Computed values

When dissociative electron ionisation of isolated CH2(SiCl3)2 (products: SiCl3CH2, SiCl3⁺, 2 e⁻) (parent molecule: bis(trichlorosilyl)methane) is calculated with ωB97M-V//ωB97X-D3(BJ) (remark: not checked against measurements), the thermochemical threshold energy at 0 K is 11.78 eV.

We ran B2GP-PLYP-D3(BJ)//ωB97X-D3(BJ) on the Rh(OH)2 + O⁻ channel of DEA to gaseous RhO(OH)2 (remark: not checked against measurements) and found that its thermochemical threshold energy at 0 K is 2.82 eV.

When the process WI(g) + e⁻ → W⁺(g) + I(g) + 2e⁻ is calculated with CCSD(T)//ωB97X-D3(BJ) (remark: not checked against measurements; includes a large, rough spin-orbit shift), the thermochemical threshold energy at 0 K is 10.46 eV.

We ran B2GP-PLYP-D3(BJ)//ωB97X-D3(BJ) on the SiH3⁺ + Cl + 2e⁻ channel in electron ionization of gaseous SiH3Cl (remark: not checked against measurements) and found that its thermochemical threshold energy at 0 K is 12.59 eV.

We ran PBE0-D3(BJ)//ωB97X-D3(BJ) on the gas-phase ion-pair formation e⁻ + InHMeCl → InHCl⁺ + CH3⁻ + e⁻ (remark: not checked against measurements) and found that its thermochemical threshold energy at 0 K is 10.08 eV.

We ran B2GP-PLYP-D3(BJ)//ωB97X-D3(BJ) on the appearance of Br⁺ from gaseous AsF2Br under electron impact (co-products: AsF2 + 2 e⁻) (remark: not checked against measurements) and found that its thermochemical threshold energy at 0 K is 14.48 eV.

When the gas-phase DEA reaction IrFCl2 + e⁻ → IrCl2⁻ + F is calculated with r2SCAN-D4//ωB97X-D3(BJ) (remark: not checked against measurements), the thermochemical threshold energy at 0 K is 0.58 eV.

We ran B2GP-PLYP-D3(BJ)//ωB97X-D3(BJ) on the gas-phase dissociative electron attachment e⁻ + Hf(NH2)3(NMe2) → Hf(NH2)2(NMe2) + NH2⁻ (remark: not checked against measurements) and found that its thermochemical threshold energy at 0 K is 3.93 eV.

We ran ωB97M-V//ωB97X-D3(BJ) on the gas-phase ion-pair formation e⁻ + AuMe(PMe3) → AuMe⁻ + PMe3⁺ + e⁻ (remark: not checked against measurements) and found that its thermochemical threshold energy at 0 K is 9.22 eV.

We ran B2GP-PLYP-D3(BJ)//ωB97X-D3(BJ) on the gas-phase DEA reaction SiF2ClBr + e⁻ → SiF2Br⁻ + Cl (remark: not checked against measurements) and found that its thermochemical threshold energy at 0 K is 2.10 eV.

When the gas-phase dissociative ionization e⁻ + Nb(NMe2)5 → Nb(NMe2)4⁺ + NMe2 + 2 e⁻ is calculated with ωB97M-V//ωB97X-D3(BJ) (remark: not checked against measurements), the thermochemical threshold energy at 0 K is 7.05 eV.

When the gas-phase ion-pair dissociation e⁻ + SF4Cl → SF4⁺ + Cl⁻ + e⁻ is calculated with CCSD(T)//ωB97X-D3(BJ) (remark: not checked against measurements), the thermochemical threshold energy at 0 K is 8.37 eV.

We ran PBE0-D3(BJ)//ωB97X-D3(BJ) on dissociative electron ionisation of isolated TaCl(NH2) (products: TaCl, NH2⁺, 2 e⁻) (remark: not checked against measurements; a ground state's spin is unsure) and found that its thermochemical threshold energy at 0 K is 15.75 eV.

We ran PBE0-D3(BJ)//ωB97X-D3(BJ) on the gas-phase dissociative ionization e⁻ + SiMe2(iPr) → SiMe2⁺ + iPr + 2 e⁻ (remark: not checked against measurements) and found that its thermochemical threshold energy at 0 K is 10.01 eV.

When the gas-phase DEA reaction GeH2FCl + e⁻ → GeH2F⁻ + Cl is calculated with CCSD(T)//ωB97X-D3(BJ) (remark: not checked against measurements), the thermochemical threshold energy at 0 K is 2.18 eV.

We ran r2SCAN-D4//ωB97X-D3(BJ) on the gas-phase dissociative electron attachment e⁻ + HNsBu2 → CH3CHNHCH(CH3)CH2CH3⁻ + C2H5 (parent molecule: di-sec-butylamine) (remark: not checked against measurements) and found that its thermochemical threshold energy at 0 K is 3.37 eV.

When the gas-phase dissociative ionization e⁻ + SiMe2(OtBu) → SiMe(OtBu) + CH3⁺ + 2 e⁻ is calculated with PBE0-D3(BJ)//ωB97X-D3(BJ) (remark: not checked against measurements), the thermochemical threshold energy at 0 K is 12.34 eV.

We ran ωB97M-V//ωB97X-D3(BJ) on the gas-phase dissociative electron attachment e⁻ + InMe(NiPr2) → In(NiPr2) + CH3⁻ (remark: not checked against measurements) and found that its thermochemical threshold energy at 0 K is 0.72 eV.

When the gas-phase dissociative ionization e⁻ + BF3(OMe2) → BF3⁺ + Me2O + 2 e⁻ is calculated with r2SCAN-D4//ωB97X-D3(BJ) (remark: not checked against measurements), the thermochemical threshold energy at 0 K is 15.41 eV.

When the gas-phase ion-pair dissociation e⁻ + ReO3Br → ReO2Br⁺ + O⁻ + e⁻ is calculated with PBE0-D3(BJ)//ωB97X-D3(BJ) (remark: not checked against measurements), the thermochemical threshold energy at 0 K is 14.10 eV.

We ran B2GP-PLYP-D3(BJ)//ωB97X-D3(BJ) on the gas-phase dissociative electron attachment e⁻ + CNMe → NMe + C⁻ (parent molecule: methyl isocyanide) (remark: not checked against measurements) and found that its thermochemical threshold energy at 0 K is 7.52 eV.

When the gas-phase dissociative electron attachment e⁻ + AsHEt → AsEt⁻ + H is calculated with B2GP-PLYP-D3(BJ)//ωB97X-D3(BJ) (remark: not checked against measurements), the thermochemical threshold energy at 0 K is 2.09 eV.

We ran B2GP-PLYP-D3(BJ)//ωB97X-D3(BJ) on the gas-phase ion-pair formation e⁻ + MoCl3(OiPr) → MoCl3⁻ + OiPr⁺ (rearranged) + e⁻ (remark: not checked against measurements) and found that its thermochemical threshold energy at 0 K is 6.83 eV.

When dissociative electron ionisation of isolated W(CO)3(PH3) (products: W(CO)2(PH3), CO⁺, 2 e⁻) is calculated with ωB97M-V//ωB97X-D3(BJ) (remark: not checked against measurements), the thermochemical threshold energy at 0 K is 16.48 eV.

When the gas-phase dissociative ionization e⁻ + SiH(CF3) → SiH⁺ + CF3 + 2 e⁻ is calculated with r2SCAN-D4//ωB97X-D3(BJ) (remark: not checked against measurements), the thermochemical threshold energy at 0 K is 10.98 eV.

When the gas-phase dissociative electron attachment e⁻ + B(CH2SiMe3)Cl2 → BCl2⁻ + CH2SiMe3 is calculated with r2SCAN-D4//ωB97X-D3(BJ) (remark: not checked against measurements), the thermochemical threshold energy at 0 K is 3.21 eV.

When the appearance of O⁺ from gaseous NiOBr under electron impact (co-products: NiBr + 2 e⁻) is calculated with ωB97M-V//ωB97X-D3(BJ) (remark: not checked against measurements; the double hybrid and the other functionals disagree), the thermochemical threshold energy at 0 K is 16.91 eV.

We ran ωB97M-V//ωB97X-D3(BJ) on the gas-phase DEA reaction POBr2 + e⁻ → POBr⁻ + Br (remark: not checked against measurements) and found that its thermochemical threshold energy at 0 K is -0.53 eV.

When the gas-phase dissociative electron attachment e⁻ + W(OMe) → W⁻ + OCH3 is calculated with r2SCAN-D4//ωB97X-D3(BJ) (remark: not checked against measurements; includes a large, rough spin-orbit shift; a ground state's spin is unsure), the thermochemical threshold energy at 0 K is 2.80 eV.

When the SiCl3 + H⁻ channel of DEA to gaseous SiHCl3 is calculated with r2SCAN-D4//ωB97X-D3(BJ) (remark: not checked against measurements), the thermochemical threshold energy at 0 K is 3.00 eV.

We ran CCSD(T)//ωB97X-D3(BJ) on the gas-phase ion-pair dissociation e⁻ + AsOI → AsI⁺ + O⁻ + e⁻ (remark: not checked against measurements) and found that its thermochemical threshold energy at 0 K is 12.02 eV.

When the gas-phase dissociative ionization e⁻ + AlBr3(NHMe2) → AlBr3 + HNMe2⁺ + 2 e⁻ is calculated with r2SCAN-D4//ωB97X-D3(BJ) (remark: not checked against measurements), the thermochemical threshold energy at 0 K is 9.74 eV.